Computed values

compound & symmetry & functional & result \\
\hline
tetragonal Y2AgAu4Ga3 & P-4m2 & r2SCAN & unscreened free-electron (Drude) plasma energy 5.46 eV; minimum unscreened plasma energy over polarizations 4.49 eV; lowest plasmon energy ħω_pl 11.34 eV; plasmonic quality factor −ε1/ε2 at 633 nm 1.1; solar absorptivity of the opaque material 32 %; VLT (10 nm film) 45 % \\
monoclinic ZnGa2TeO6 & C2/c & r2SCAN with spin–orbit coupling & spin-splitting energy ΔE (VB) 0.00 meV; VB spin-splitting coefficient α 0.00 eV Å; spin splitting ΔCB 0.00 meV; coefficient α of the linear-in-k spin splitting in the conduction band 0.00 eV Å \\